Simulation summary

transition-state theory on optB88-vdW//r2SCAN+rVV10 predicts that the reaction O-H* + Ru(dmbd)(CO)3 → O-Ru(CO)3(dmbd·H)* (Ru(dmbd)(CO)3 = tricarbonyl(2,3-dimethylbutadiene)ruthenium) at a full inhibitor layer of trimethoxy(propyl)silane (bound by Si(nPr)(OMe)3 + H* → SiC5H13O2* + CH4O; 2.8 per nm²), less one molecule per cell, on a-SiO2 with an OH site density of 4.1 sites/nm² (10 Pa gas pressure, 1.45 nm² cell) (remark: not checked against measurements; an unconfirmed saddle; one patch of a glass that a learned potential made; the product can fall back, so it assumes a further step that takes 1 s; the slab has a lower form; with estimated vibrations) has a log₁₀ of the net reaction rate per surface site (s⁻¹) at 150 °C, side reactions ignored of -16.5, a log₁₀ of the net reaction rate per surface site (s⁻¹) at 250 °C, side reactions ignored of -16.5 and a log₁₀ of the net reaction rate per surface site (s⁻¹) at 350 °C, side reactions ignored of -16.5.
transition-state theory on rev-vdW-DF2//r2SCAN+rVV10 gives the reaction Ru(EtCp)(dmpd) → Ru(EtCp)* + dmpd* (Ru(EtCp)(dmpd) = (2,4-dimethylpentadienyl)(ethylcyclopentadienyl)ruthenium) at a full inhibitor layer of acetic acid (bound by AcOH → C2H3O2* + ½ H2; 5.6 per nm²), less one molecule per cell, on bare TiN(100) surface (10 Pa gas pressure, 1.78 nm² cell) (remark: not checked against measurements; a product has no bond to the surface, and might desorb; from a constrained structure, not a true saddle; with estimated vibrations) a log₁₀ of the net reaction rate per surface site (s⁻¹) at 150 °C, side reactions ignored of -30.1, a log₁₀ of the net reaction rate per surface site (s⁻¹) at 250 °C, side reactions ignored of -24.7 and a log₁₀ of the net reaction rate per surface site (s⁻¹) at 350 °C, side reactions ignored of -21.0.
transition-state theory on rev-vdW-DF2//r2SCAN+rVV10 gives the reaction [C6H13S]* + Hf(NMe2)4 → NMe2* + [C6H13S]Hf(NMe2)3 (Hf(NMe2)4 = tetrakis(dimethylamido)hafnium) at a full inhibitor layer of hexanethiol (bound by HexSH → C6H13S* + ½ H2; 5.7 per nm²), less one molecule per cell, on bare Ru(0001) (1.57 nm² cell, gas at 10 Pa) (remark: not checked against measurements; from a constrained structure, not a true saddle; the final products' energy is unknown; with estimated vibrations) a log₁₀ of the net reaction rate per surface site (s⁻¹) at 150 °C, side reactions ignored of -60.7, a log₁₀ of the net reaction rate per surface site (s⁻¹) at 250 °C, side reactions ignored of -50.4 and a log₁₀ of the net reaction rate per surface site (s⁻¹) at 350 °C, side reactions ignored of -43.3.
transition-state theory on r2SCAN+rVV10 gives the reaction O-H* + Mo(NtBu)2(NMe2)2 → O-Mo(NtBu)2(NMe2)* + HNMe2 (Mo(NtBu)2(NMe2)2 = bis(tert-butylimido)bis(dimethylamido)molybdenum) at a full inhibitor layer of bis(dimethylamino)dimethylsilane (bound by SiMe2(NMe2)2 + H* → SiC4H12N* + C2H7N; 1.8 per nm²), less one molecule per cell, on amorphous Al2O3 with 7.2 OH per nm² (1.11 nm² cell, gas at 10 Pa) (remark: not checked against measurements; crowded by its periodic images; from a constrained structure, not a true saddle; one patch of a glass that a learned potential made; the slab has a lower form; the top may be a constrained point on the way into the layer; with estimated vibrations) a log₁₀ of the net reaction rate per surface site (s⁻¹) at 150 °C, side reactions ignored of 1.9, a log₁₀ of the net reaction rate per surface site (s⁻¹) at 250 °C, side reactions ignored of 0.8 and a log₁₀ of the net reaction rate per surface site (s⁻¹) at 350 °C, side reactions ignored of 0.1.
transition-state theory on rev-vdW-DF2//r2SCAN+rVV10 predicts that the reaction Hf(NMe2)4 → Hf(NMe2)3* + NMe2* (Hf(NMe2)4 = tetrakis(dimethylamido)hafnium) at a full inhibitor layer of methanesulfonic acid (bound by MeSO3H → CH3SO3* + ½ H2; 5.4 per nm²) on clean (111) surface of copper (10 Pa gas pressure, 1.48 nm² cell) (remark: not checked against measurements; a by-product's leaving isn't counted; a lower path may exist; other bonds change too; the inhibitors move aside, over an unknown barrier; the product can fall back, so it assumes a further step that takes 1 s; the reference layer relaxed to a lower form; with estimated vibrations) has a log₁₀ of the net reaction rate per surface site (s⁻¹) at 150 °C, side reactions ignored of -24.7, a log₁₀ of the net reaction rate per surface site (s⁻¹) at 250 °C, side reactions ignored of -23.4 and a log₁₀ of the net reaction rate per surface site (s⁻¹) at 350 °C, side reactions ignored of -22.6.
transition-state theory on r2SCAN+rVV10 gives the reaction HfCp(NMe2)3 → C11H22HfN3* + H* (by C-H scission; HfCp(NMe2)3 = (cyclopentadienyl)tris(dimethylamido)hafnium) at a full inhibitor layer of ethanol (bound by EtOH → C2H5O* + ½ H2; 6.7 per nm²) on clean (110) surface of tungsten (10 Pa gas pressure, 1.48 nm² cell) (remark: not checked against measurements; a product has no bond to the surface, and might desorb; an unconfirmed saddle; assumes that the H is carried off; with estimated vibrations) a log₁₀ of the net reaction rate per surface site (s⁻¹) at 150 °C, side reactions ignored of -26.4, a log₁₀ of the net reaction rate per surface site (s⁻¹) at 250 °C, side reactions ignored of -22.7 and a log₁₀ of the net reaction rate per surface site (s⁻¹) at 350 °C, side reactions ignored of -20.2.
transition-state theory on ωB97M-V//r2SCAN+rVV10 gives the reaction O-H* + SiMe3(NHSiMe3) → O-SiMe3* + SiMe3(NH2) (SiMe3(NHSiMe3) = hexamethyldisilazane) on a-HfO2 with an OH site density of 6.7 sites/nm² (10 Pa gas pressure, 1.19 nm² cell) (remark: r2SCAN+rVV10 missed its lab check on sticking probabilities; a lower path may exist; one patch of a glass that a learned potential made) a log₁₀ of the net reaction rate per surface site (s⁻¹) at 150 °C, side reactions ignored of -2.9, a log₁₀ of the net reaction rate per surface site (s⁻¹) at 250 °C, side reactions ignored of -3.0, a log₁₀ of the net reaction rate per surface site (s⁻¹) at 350 °C, side reactions ignored of -3.1 and a log₁₀ of the net reaction rate per surface site (s⁻¹) at 450 °C, side reactions ignored of -3.1.
transition-state theory on HSE06-D3(BJ)//r2SCAN+rVV10 predicts that the reaction N-H* + Mo(PhEt)2 → N-Mo(PhEt)(PhEt·H)* (Mo(PhEt)2 = bis(ethylbenzene)molybdenum) on amorphous Si3N4 surface with 4.3 NH2 nm⁻² and 4.3 NH nm⁻² (10 Pa gas pressure, 1.16 nm² cell) (remark: r2SCAN+rVV10 missed its lab check on sticking probabilities; a lower path may exist; a structure isn't fully relaxed; crowded by its periodic images; its edge-sharing tetrahedra may be unusually reactive; one patch of a glass that a learned potential made; the product can fall back, so it assumes a further step that takes 1 s; the slab has a lower form; with estimated vibrations) has a log₁₀ of the net reaction rate per surface site (s⁻¹) at 150 °C, side reactions ignored of -19.3, a log₁₀ of the net reaction rate per surface site (s⁻¹) at 250 °C, side reactions ignored of -18.7, a log₁₀ of the net reaction rate per surface site (s⁻¹) at 350 °C, side reactions ignored of -18.3 and a log₁₀ of the net reaction rate per surface site (s⁻¹) at 450 °C, side reactions ignored of -17.9.
transition-state theory on optB88-vdW//r2SCAN+rVV10 gives the reaction Ru(tmm)(CO)3 → Ru(tmm)(CO)2* + CO* (Ru(tmm)(CO)3 = tricarbonyl(trimethylenemethane)ruthenium) at a full inhibitor layer of 3-hexyne (bound by hexyne → C6H9* + H*; 2.6 per nm²) on bare TiSi2 (C54) (001) (10 Pa gas pressure, 1.57 nm² cell) (remark: not checked against measurements; an unconfirmed saddle; the product can fall back, so it assumes a further step that takes 1 s; the slab has a lower form; with estimated vibrations) a log₁₀ of the net reaction rate per surface site (s⁻¹) at 150 °C, side reactions ignored of -16.1, a log₁₀ of the net reaction rate per surface site (s⁻¹) at 250 °C, side reactions ignored of -16.0 and a log₁₀ of the net reaction rate per surface site (s⁻¹) at 350 °C, side reactions ignored of -15.8.
transition-state theory on r2SCAN+rVV10 gives the reaction O-H* + Hf(NMe2)4 → O-Hf(NMe2)3* + HNMe2 (Hf(NMe2)4 = tetrakis(dimethylamido)hafnium) at a full inhibitor layer of butanethiol (bound by BuSH + OH* → C4H9S* + H2O; 5.2 per nm²), less one molecule per cell, on a-InGaZnO4 with an OH site density of 6.9 sites/nm² (10 Pa gas pressure, 1.16 nm² cell) (remark: not checked against measurements; a surface atom is drawn up, over an unknown barrier; an unconfirmed saddle; one patch of a glass that a learned potential made; the slab has a lower form; with estimated vibrations) a log₁₀ of the net reaction rate per surface site (s⁻¹) at 150 °C, side reactions ignored of -14.4, a log₁₀ of the net reaction rate per surface site (s⁻¹) at 250 °C, side reactions ignored of -12.6 and a log₁₀ of the net reaction rate per surface site (s⁻¹) at 350 °C, side reactions ignored of -11.4.
transition-state theory on rev-vdW-DF2//r2SCAN+rVV10 gives the reaction [C5H4N]* + Mo(CO)6 → [C5H4N]Mo(CO)5* + CO at a full inhibitor layer of pyridine (bound by pyridine → C5H4N* + ½ H2; 4.6 per nm²) on clean (110) surface of molybdenum (10 Pa gas pressure, 1.54 nm² cell) (remark: not checked against measurements; a higher saddle may lie on the way; from a constrained structure, not a true saddle; with estimated vibrations) a log₁₀ of the net reaction rate per surface site (s⁻¹) at 150 °C, side reactions ignored of -39.3, a log₁₀ of the net reaction rate per surface site (s⁻¹) at 250 °C, side reactions ignored of -32.5 and a log₁₀ of the net reaction rate per surface site (s⁻¹) at 350 °C, side reactions ignored of -27.8.
transition-state theory on rev-vdW-DF2//r2SCAN+rVV10 gives the reaction AlMe2(OiPr) → AlMe(OiPr)* + Me* (AlMe2(OiPr) = isopropoxodimethylaluminium) on Cu2O(100) with 5.6 bridging OH/nm² (model of native copper oxide) (10 Pa gas pressure, 1.43 nm² cell) (remark: this method missed its lab check on sticking probabilities; includes a rearrangement of the surface; the product can fall back, so it assumes a further step that takes 1 s; with estimated vibrations) a log₁₀ of the net reaction rate per surface site (s⁻¹) at 150 °C, side reactions ignored of -0.7, a log₁₀ of the net reaction rate per surface site (s⁻¹) at 250 °C, side reactions ignored of -2.7, a log₁₀ of the net reaction rate per surface site (s⁻¹) at 350 °C, side reactions ignored of -4.7 and a log₁₀ of the net reaction rate per surface site (s⁻¹) at 450 °C, side reactions ignored of -6.2.
transition-state theory on optB88-vdW//r2SCAN+rVV10 gives the reaction RuCpEt(CO)2 → Ru(C5H5)Et(CO)* + CO (RuCpEt(CO)2 = dicarbonyl(cyclopentadienyl)(ethyl)ruthenium) on a-TiO2 with an OH site density of 4.1 sites/nm² (10 Pa gas pressure, 1.46 nm² cell) (remark: r2SCAN+rVV10 missed its lab check on sticking probabilities; one patch of a glass that a learned potential made; with estimated vibrations) a log₁₀ of the net reaction rate per surface site (s⁻¹) at 150 °C, side reactions ignored of -12.6, a log₁₀ of the net reaction rate per surface site (s⁻¹) at 250 °C, side reactions ignored of -10.4, a log₁₀ of the net reaction rate per surface site (s⁻¹) at 350 °C, side reactions ignored of -9.0 and a log₁₀ of the net reaction rate per surface site (s⁻¹) at 450 °C, side reactions ignored of -7.9.
transition-state theory on HSE06-D3(BJ)//r2SCAN+rVV10 predicts that the reaction O-H* + Ru(dmbd)(CO)3 → O-Ru(CO)3(dmbd·H)* (Ru(dmbd)(CO)3 = tricarbonyl(2,3-dimethylbutadiene)ruthenium) on hydroxylated monoclinic ZrO2(-111), with 4.5 bridging OH per nm² (1.33 nm² cell, gas at 10 Pa) (remark: r2SCAN+rVV10 missed its lab check on sticking probabilities; a higher saddle may lie on the way; a lower path may exist; the product can fall back, so it assumes a further step that takes 1 s; with estimated vibrations) has a log₁₀ of the net reaction rate per surface site (s⁻¹) at 150 °C, side reactions ignored of -10.8, a log₁₀ of the net reaction rate per surface site (s⁻¹) at 250 °C, side reactions ignored of -11.9, a log₁₀ of the net reaction rate per surface site (s⁻¹) at 350 °C, side reactions ignored of -12.6 and a log₁₀ of the net reaction rate per surface site (s⁻¹) at 450 °C, side reactions ignored of -13.1.